Simulation summary

At the Stillinger-Weber (force field) level, ordered HgS$_{0.5}$Se$_{0.5}$ (space group P3m1) shows a shear modulus (Hill average) of 21.28 GPa, a Young's modulus (Hill average) of 57.04 GPa, an elastic constant C11 of 89.76 GPa, an elastic constant C12 of 46.86 GPa, an elastic constant C13 of 42.14 GPa and an elastic constant C33 of 93.52 GPa. At the SevenNet-l3i5+D3(BJ) (machine-learned potential) level, KNaPdF$_4$ (space group Fmm2) shows a highest zone-centre vibration of the computed cell of 418.6 cm⁻¹.